compound, system, functional, remark, shortest distance from the molecule's Hf to the surface's Pt [Å], shortest distance from the molecule's O to the surface's Pt [Å], elongation of the molecule's most stretched Hf-O bond on adsorption [%], net Bader charge of the adsorbed molecule [e]
bare Pt(111), "tetrakis(tert-butoxo)hafnium adsorbed, 1.67 nm² cell", r2SCAN+rVV10, its electronic state is in doubt, 2.85, 2.13, 13, 0.34